DFT results

1. Ca2TeCl2 (P-3m1): rev-vdW-DF2 C33 35.85 GPa, C44 30.87 GPa, Poisson's ratio from the Hill-averaged bulk and shear moduli 0.318, isotropic aggregate VP 4.175 km s⁻¹, polycrystalline transverse sound velocity 2.155 km s⁻¹, Debye temperature (elastic) 237.5 K
2. Zr2CuSb3 (P-4m2): PBEsol C33 172.1 GPa, C44 41.90 GPa, Poisson's ratio from the Hill-averaged bulk and shear moduli 0.287, isotropic aggregate VP 4.667 km s⁻¹, polycrystalline transverse sound velocity 2.549 km s⁻¹, Debye temperature (elastic) 304.8 K
3. Mo5Ti3 (P4/mmm), on the lattice of Ti3Co5: r²SCAN C33 644.3 GPa, C44 58.88 GPa, Poisson's ratio from the Hill-averaged bulk and shear moduli 0.390, isotropic aggregate VP 7.286 km s⁻¹, polycrystalline transverse sound velocity 3.099 km s⁻¹, Debye temperature (elastic) 446.0 K
4. Pt6CrNb (P-6m2): r²SCAN C33 379.8 GPa, C44 63.29 GPa, largest local magnetic moment (spin contribution) 3.362 Bohr magnetons, Poisson's ratio from the Hill-averaged bulk and shear moduli 0.349, isotropic aggregate VP 4.518 km s⁻¹, polycrystalline transverse sound velocity 2.174 km s⁻¹
5. Al4CoRu2 (P4/mmm): HSE06 C33 315.7 GPa, C44 82.23 GPa, Poisson's ratio from the Hill-averaged bulk and shear moduli 0.272, isotropic aggregate VP 6.907 km s⁻¹, polycrystalline transverse sound velocity 3.863 km s⁻¹, Debye temperature (elastic) 532.3 K
6. ZrHf5Se3 (R3): PBEsol C33 227.2 GPa, C44 90.20 GPa, Poisson's ratio from the Hill-averaged bulk and shear moduli 0.320, isotropic aggregate VP 4.172 km s⁻¹, polycrystalline transverse sound velocity 2.147 km s⁻¹, Debye temperature (elastic) 261.5 K
7. MoSnNa2N4 (I-4): HSE06 C33 94.14 GPa, C44 50.87 GPa, Poisson's ratio from the Hill-averaged bulk and shear moduli 0.284, isotropic aggregate VP 5.357 km s⁻¹, polycrystalline transverse sound velocity 2.944 km s⁻¹, Debye temperature (elastic) 392.2 K
8. InB2NSb2 (P3m1), on the lattice of GaB2NSb2: r²SCAN C33 305.6 GPa, C44 45.41 GPa, Poisson's ratio from the Hill-averaged bulk and shear moduli 0.298, isotropic aggregate VP 5.906 km s⁻¹, polycrystalline transverse sound velocity 3.167 km s⁻¹, Debye temperature (elastic) 415.9 K
9. Sc2PSb (P63/mmc), on the lattice of Sc2PBi: r²SCAN C33 139.5 GPa, C44 64.59 GPa, Poisson's ratio from the Hill-averaged bulk and shear moduli 0.238, isotropic aggregate VP 5.587 km s⁻¹, polycrystalline transverse sound velocity 3.274 km s⁻¹, Debye temperature (elastic) 382.1 K
10. ZnAc2O4 (I4/mmm): PBEsol C33 243.6 GPa, C44 66.15 GPa, Poisson's ratio from the Hill-averaged bulk and shear moduli 0.304, isotropic aggregate VP 4.988 km s⁻¹, polycrystalline transverse sound velocity 2.645 km s⁻¹, Debye temperature (elastic) 360.1 K
11. Ti3TaCd2C2 (P3m1): r²SCAN C33 225.3 GPa, C44 57.04 GPa, Poisson's ratio from the Hill-averaged bulk and shear moduli 0.252, isotropic aggregate VP 5.429 km s⁻¹, polycrystalline transverse sound velocity 3.127 km s⁻¹, Debye temperature (elastic) 418.8 K
12. AgLuO2 (P63/mmc): HSE06 C33 282.2 GPa, C44 11.32 GPa, Poisson's ratio from the Hill-averaged bulk and shear moduli 0.367